r2SCAN+rVV10 shifted to the HSE06 gap predicts that RbPaSeS2 (space group P4/mmm) has a refractive index at 589 nm (E ⊥ c) of 3.67 and a c-axis refractive index at 589 nm of 3.41.

r2SCAN gives SnAg3Sr2 (space group #26) a theoretical band gap with SOC of 0.00 eV.

r2SCAN+rVV10 gives RuTl3Br7 (space group #1) a cell volume per atom of 30 Å³/atom.

r2SCAN gives MnNaAs (space group #129) an average Na Bader charge of 0.83 e, an average Mn Bader charge of 0.74 e and an average As Bader charge of -1.56 e.

r2SCAN gives Ag7Sr3Ge4 (space group #12) a Bader volume averaged over Sr sites of 18.7 Å^3, a Bader volume averaged over Ag sites of 22.1 Å^3 and a Bader volume averaged over Ge sites of 23.3 Å^3.

r2SCAN predicts that Zn5Dy4Ge6 (space group #36) has a Dy 5d PDOS at EF (states/eV/Dy atom) of 0.11, a Zn 3d PDOS at EF (states/eV/Zn atom) of 0.004, a Ge 4s PDOS at EF (states/eV/Ge atom) of 0.007 and a Ge 4p PDOS at EF (states/eV/Ge atom) of 0.083.

r2SCAN gives Al12InMg16 (space group #8) an elastic stiffness constant C44 of 36.2 GPa, an elastic stiffness constant C55 of 19.7 GPa, an elastic stiffness constant C66 of 20.9 GPa, an elastic stiffness constant C15 of -0.3 GPa, an elastic stiffness constant C25 of 0.0 GPa and an elastic stiffness constant C35 of -1.4 GPa.

r2SCAN predicts that Hf2PbSrO6 (space group #44) has a mh* along a of 1.7 m0, an effective hole mass parallel to b of 1.8 m0 and an effective hole mass along the crystallographic c axis of 5.5 m0.

HSE06 predicts that C2H3ClCuN (space group #62) has a theoretical band gap of 4.3 eV.

r2SCAN gives SnAlAgS4 (space group #82) a conduction-band effective mass parallel to the ab plane of 0.28 m0 and a c-axis electron effective mass of 0.39 m0.

r2SCAN predicts that In2ZnAu2 (space group #59) has an Au 5d PDOS at EF (states/eV/Au atom) of 0.064, a Zn 3d PDOS at EF (states/eV/Zn atom) of 0.006, an In 5s PDOS at EF (states/eV/In atom) of 0.092 and an In 5p PDOS at EF (states/eV/In atom) of 0.33.

r2SCAN + SOC gives Na3Sr2PaS6 (space group C2/m) a spin splitting of the valence band of 0.00 meV, a linear spin-splitting coefficient for holes of 0.00 eV Å, a CB spin splitting of 0.00 meV and a CB spin-splitting coefficient α of 0.00 eV Å.

r2SCAN+U predicts that Mn3MgLi2O8 (space group #212) has an electric field gradient Vzz at Li of 0.045 ×10²¹ V/m², a quadrupole asymmetry parameter for lithium of 0.00, a Li quadrupolar coupling constant CQ (absolute value) of 0.044 MHz, a highest zero-field quadrupole resonance frequency of the Li nuclei of 0.022 MHz, an electric field gradient Vzz at Mg of -1.22 ×10²¹ V/m² and a quadrupole asymmetry parameter for magnesium of 0.00.

HSE06 predicts that Ni2AgRb3Cl9 (space group #164) has a size of the largest magnetic moment inside any nickel atomic sphere of 1.62 Bohr magnetons and a size of the largest magnetic moment inside any silver atomic sphere of 0.26 Bohr magnetons.

r2SCAN+rVV10 gives Y10Bi3Sb3 (space group P-62m) a ρλ product along the least favorable axis of 40.8 ×10⁻¹⁶ Ω m² and a transport spin polarisation of 33 %.

r2SCAN+rVV10 predicts that OsOCl3 (space group #136) has an electric field gradient Vzz at O of 4.60 ×10²¹ V/m², a quadrupole asymmetry parameter for oxygen of 0.13, an O quadrupolar coupling constant CQ (absolute value) of 2.85 MHz and a highest zero-field quadrupole resonance frequency of the O nuclei of 0.851 MHz.

r2SCAN predicts that La4CO2S (space group #10) has an ωp of 4.08 eV, a root mean square (RMS) electron velocity on the Fermi surface of 6.12 ×10⁵ m/s, a resistivity–mean free path product (ρλ) of 19.1 ×10⁻¹⁶ Ω m², a ħω_p,min of 3.75 eV, a Drude plasma energy (maximum over directions) of 4.43 eV and a ρ0λ along the best axis of 16.5 ×10⁻¹⁶ Ω m².

r2SCAN shifted to the HSE06 gap gives GaSb4F13 (space group I-4) a zero-frequency electronic refractive index of 1.71, an electronic contribution to the dielectric constant of 2.92, an index of refraction at 589 nm of 1.74, a birefringence in the long-wavelength limit of 0.034, a Δn at 589 nm of 0.037 and an Abbe no. of 33.

r2SCAN gives Ga2MgF6 (space group #15) an electric field gradient Vzz at Mg of -1.33 ×10²¹ V/m², a quadrupole asymmetry parameter for magnesium of 0.78, a Mg quadrupolar coupling constant CQ (absolute value) of 6.41 MHz, a highest zero-field quadrupole resonance frequency of the Mg nuclei of 1.76 MHz, an electric field gradient Vzz at Ga of -10.3 ×10²¹ V/m² and a quadrupole asymmetry parameter for gallium of 0.52.

r2SCAN predicts that MoYC2 (space group #62) has an elastic stiffness constant C44 of 117 GPa, an elastic stiffness constant C55 of 130 GPa and an elastic stiffness constant C66 of 119 GPa.

r2SCAN predicts that In3Ir2Y2 (space group #12) has a bare Drude plasma energy of 3.86 eV, a minimum unscreened plasma energy over polarizations of 3.37 eV, a lowest volume plasmon energy Ep of 12.81 eV, a solar absorptance αs (opaque) of 46 %, a light transmittance τv of a 10 nm layer of 31 % and a bandwidth of hyperbolic dispersion of 0.00 eV.

r2SCAN+rVV10 predicts that Bi3YbSr2Na3 (space group #38) has a CIELAB lightness L* of 70, a CIELAB a* of -2, a colour coordinate b* of -4 and a C* of 5.

r2SCAN predicts that Ni4Zr3Y2 (space group #14) has a formation energy from the elements of -0.3 eV per atom.

r2SCAN gives AuZnCuO4 (space group #74) a minimum copper–oxygen bond distance d_min of 1.84 angstrom, a minimum zinc–oxygen bond distance d_min of 1.94 angstrom and a minimum gold–oxygen bond distance d_min of 1.99 angstrom.